Calculated properties

Task: estimate the HSE result for Sc2ZrInN in P4/mmm.
Answer: computed band gap 0.00 eV

Task: estimate the SG4 result for Hf<sub>4</sub>RhGa intermetallic in P4/mmm.
Answer: computed band gap 0.00 eV

Q: What does r²SCAN+SOC give for Cu<sub>2</sub>HgSiSe<sub>4</sub> in I-42m?
A: The computed band gap is 0.19 eV.

Q: What does evGW0@r²SCAN give for Sb<sub>2</sub>SiO<sub>5</sub> in Cmc2<sub>1</sub>?
A: The computed band gap is 4.21 eV.